crystal & system & method & remark & Δz above the uppermost heavy atom of the adsorbate-free surface [Å] \\
\hline
clean Si(100)-p(2×2) with buckled dimers & N atom (bonded to 2 C and Sn; N-C 1.45 Å, N-Sn 2.04 Å) of intact adsorbed Sn(NMe2)4, adsorbed at an areal density of 0.85/nm² & r2SCAN+rVV10 & at best metastable, as a reacted form is lower & 4.6 \\
bare monoclinic HfO2(-111) & Mo atom (bonded to 2 O and 2 Cl, and to 2 O of the surface) of intact adsorbed MoO2Cl2, coverage 0.76 per nm² & r2SCAN+rVV10 & - & 1.3 \\
1 ML H(fcc)/Ru(0001) & N atom (in C8H25MoN4; bonded to 2 C and Mo; N-C 1.45 Å, N-Mo 1.97 Å; one of 2 alike) of reacted Mo(NMe2)4 (turned into C8H25MoN4 (with H from the slab, on Ru)), adsorbed at an areal density of 0.99/nm² & r2SCAN+rVV10 & other products may be lower & 4.0 \\